Simulation summary

Compound; Case; Functional; Remark; Apparent activation barrier, referenced to the gas-phase reactant [eV]
elementary step MoI₄* → MoI₃* + I* on Si-covered Mo(110) with 10.7 preadsorbed Si atoms per nm²; surface cell area 1.12 nm²; r2SCAN+rVV10//rev-vdW-DF2; the same calculation in rev-vdW-DF2 missed its lab check on clean surfaces' barriers; -3.12
elementary step NH₃* ⟶ NH₂* + H* on a Ru(0001) surface precovered with 1,5-cyclooctadiene at 1.3 nm⁻²; 1.59 nm² cell, cod: 1,5-cyclooctadiene; optB88-vdW//rev-vdW-DF2; "the same calculation in rev-vdW-DF2 missed its lab check on clean surfaces' barriers; any barrier to entering the layer is left out"; 0.36